Simulation summary

- H/F-terminated Si(111) (H:F = 2:1, ε = −3%): DFT-PBEsol E_grafting -0.283 eV per site